Calculated properties

Within transition-state theory on rev-vdW-DF2//r2SCAN+rVV10 (no better than guessing on published processes), the initial uptake of tricarbonyl(trimethylenemethane)ruthenium after the inhibitor benzenethiol (100 Pa; a layer with a one-molecule gap in each cell wherever it stays) on clean Ru(0001) vs. amorphous SiO2 with 4.1 OH/nm² (under 10 Pa of precursor) (remark: this method missed its lab check on sticking probabilities; first steps on ideal surfaces, not a film's selectivity; one patch of a glass that a learned potential made; the reference surface relaxed to a lower form; the slab has a lower form; this approach missed its lab check on selectivity; uptake on Ru(0001) may be too high) is found to have a lg of the substrate-to-substrate uptake rate ratio, Ru(0001) divided by SiO2, T = 150 °C of 8.7.